{"formula": "free-standing (110) slab of tetragonal (P42/nmc) ZrO2 with 6 cation layers", "case": "Miller indices refer to a 3.6 × 3.6 × 5.2 Å cell, 1 O per 26 Å² cell on each surface replaced by 2 Cl each", "xc": "r2SCAN+rVV10", "remark": "not checked against measurements; it may have no barrier to the lower form; only metastable", "mean bond length of Cl bound to 2 cations (at the face with the lower vacuum level) [Å]": 2.60, "mean Bader charge of Cl bound to 2 cations (at the face with the lower vacuum level) [e]": -0.64, "mean bond length of O bound to 2 cations (at the face with the lower vacuum level) [Å]": 1.90, "mean Bader charge of O bound to 2 cations (at the face with the lower vacuum level) [e]": -1.13, "mean bond length of O bound to 4 cations (at the face with the lower vacuum level) [Å]": 2.21, "mean Bader charge of O bound to 4 cations (at the face with the lower vacuum level) [e]": -1.36}
{"formula": "M-phase (P21/c) Hf0.5Zr0.5O2 (010) film with 6 layers of metal ions and vacuum on both sides", "case": "alternating Hf and Zr planes, 1 HCl adsorbed per 27 Å² cell on each surface", "xc": "r2SCAN+rVV10", "remark": "not checked against measurements; sensitive to the arrangement of H", "mean bond length of Cl bound to 2 cations (at the face with the lower vacuum level) [Å]": 2.59, "mean Bader charge of Cl bound to 2 cations (at the face with the lower vacuum level) [e]": -0.66, "mean bond length of O bound to 2 cations (at the face with the lower vacuum level) [Å]": 2.01, "mean Bader charge of O bound to 2 cations (at the face with the lower vacuum level) [e]": -1.24, "mean bond length of O bound to 3 cations (at the face with the lower vacuum level) [Å]": 2.13, "mean Bader charge of O bound to 3 cations (at the face with the lower vacuum level) [e]": -1.31}
{"formula": "slab model of the orthorhombic Pca21 HfO2 (100) surface (free-standing, 6 cation layers)", "case": "polar axis [001], HCl-covered surfaces (1 HCl/25 Å² each)", "xc": "r2SCAN+rVV10", "remark": "not checked against measurements", "mean bond length of Cl bound to 2 cations (at the surface) [Å]": 2.58, "mean Bader charge of Cl bound to 2 cations (at the surface) [e]": -0.65, "mean bond length of O bound to 2 cations (at the surface) [Å]": 1.98, "mean Bader charge of O bound to 2 cations (at the surface) [e]": -1.22, "mean bond length of O bound to 3 cations (at the surface) [Å]": 2.11, "mean Bader charge of O bound to 3 cations (at the surface) [e]": -1.32}